First-principles data

| Crystal | Symmetry | System | Theory | Defect formation energy [eV] |
|---|---|---|---|---|
| ScAlO3 | R3c, #161 | neutral v_O, 40-atom cell, chemical potentials of the pure elements | MACE-MPA-0 (machine-learned potential) | 6.39 |
| La5Sb3 | P63/mcm, #193 | neutral La_i, in the antimony-rich limit, using a cell of 32 atoms | PET-OMAD-S (machine-learned potential) | 1.51 |